Calculated properties

| Formula | Space group | Functional | Result |
|---|---|---|---|
| Be$_2$BP$_5$O$_{16}$ | P2, #3 | r²SCAN+rVV10 | crystal density 2.67 g/cm3; crystal binding energy relative to isolated atoms 5.73 eV per atom |
| YbZnSi | P-6m2 | r2SCAN meta-GGA | crystal density 7.40 g/cm3; energy above the convex hull of competing phases 27 meV atom⁻¹; crystal binding energy relative to isolated atoms 3.30 eV per atom; total DOS at the Fermi energy 1.47 per eV per atom |